Crystal, Symmetry, System, Method, Result
WMoS2SeTe, P3m1, -, rVV10, calculated HOMO-LUMO energy gap ΔE_HL 0.000 eV
In3Se2S, "P3m1, #156", "neutral antisite In on the Se sublattice (InSe) (site 4 of 4), 48 atoms/cell", HSE06+D3(BJ), calculated HOMO-LUMO energy gap ΔE_HL 0.000 eV; largest atomic spin magnetic moment 0.193 Bohr magnetons
epsilon-indium monoselenide, -, -, DFT (LDA), calculated HOMO-LUMO energy gap ΔE_HL 0.164 eV
Hg4ZnSe5, I-4m2, -, DFT-HSE06, calculated HOMO-LUMO energy gap ΔE_HL 0.155 eV